DFT results

We ran r2SCAN on the Cd_Ga–Be_i complex in hexagonal gallium mononitride (charge +1, C1 but nearly Cs symmetry, local vibrational mode: the 5th highest of 7, mostly of atoms other than the defect's Be, in a phonon gap) and found that its share of the mode's kinetic energy (on an N 1.67 Å from the defect's Be) is 0.35, its share of the mode's kinetic energy (on an N 1.68 Å from the defect's Be) is 0.30, its share of the mode's kinetic energy (on an N 1.60 Å from the defect's Be) is 0.12 and its share of the mode's kinetic energy (on the defect's Be) is 0.09.

We ran RPBE//r2SCAN+rVV10 on the reaction Ge* + WF6(g) → [1 W in Ge's place, with 2 F adsorbed]* + GeF4(g) at a top Ge atom (originally bonded to 5 O) on bare rutile GeO2(110) (1.43 nm² cell) (remark: not checked against measurements; sensitive to the slab's thickness) and found that its reaction energy of the conversion is -0.14 eV.

We ran r2SCAN + T-matrix and Boltzmann transport on the Zr_Zn defect in rhombohedral IGZO (ZnInGaO4) (space group R3m) (ordered model, q = +2, n_def = 1×10²⁰ cm⁻³, without phonon-carrier scattering) (remark: this method missed its lab check on dopants that give free carriers; the real, disordered material conducts heat much less well) and found that its mean phonon-defect scattering rate from the mass change alone (1.5 THz) is 0.11 ns⁻¹.

When the cleavage of the SiH(OH)-Si backbond by NH2O⁻ in water on an edge of the H-capped Si10 cage model of Si(100) (3 added explicit waters, c(etchant) = 1 mol/L, along the associative path) is calculated with ωB97M-V/C-PCM//B3LYP-D4 (remark: this method missed its lab check; the change with temperature is unreliable), the log10 of the Eyring rate per bond in s⁻¹ (80 °C, 1 mol/L of etchant) is 6.6.